DFT results

tetragonal BaRhCuSb₂ (space group P4/nmm, No. 129)
functional: r2SCAN
barium 5d density of states at the Fermi energy per eV per barium atom: 0.28
rhodium 4d density of states at the Fermi energy per eV per rhodium atom: 0.63
copper 3d density of states at the Fermi energy per eV per copper atom: 0.13
antimony 5s density of states at the Fermi energy per eV per antimony atom: 0.057
antimony 5p density of states at the Fermi energy per eV per antimony atom: 0.46